1. rubidium sodium cerium sulfide Rb3NaCe3S8 [R-3m]: r²SCAN+rVV10 mean Bader basin volume (Rb) 29.0 Å³, mean Bader basin volume (Na) 9.2 Å³, mean Bader basin volume (Ce) 18.7 Å³, mean Bader basin volume (S) 34.8 Å³